DFT results

c-Si, Nb interstitial (Nbᵢ), charge +2, spin 3/2, about Td symmetry, nucleus: Si with 4 Si at 2.36 Å, 9.73 Å from the atom with the most spin, mean of 12 alike by hybrid DFT (HSE06) (remark: sensitive to the k-mesh; the isotropic part lacks core polarization) => isotropic part of the ²⁹Si hyperfine tensor -0.70 MHz, A_dip(²⁹Si) (A∥ = A_iso + 2A_dip) -0.11 MHz
4H-SiC [P63mc], interstitial C, 4H polytype, charge -1, spin 1/2, about Cs symmetry, nucleus: Si with 4 C at 1.78 to 1.90 Å, 2.53 Å from the atom with the most spin, mean of 2 alike by DD-PBE0 on HSE06 geometries (remark: the isotropic part lacks core polarization) => isotropic part of the ²⁹Si hyperfine tensor -105 MHz, A_dip(²⁹Si) (A∥ = A_iso + 2A_dip) -7.40 MHz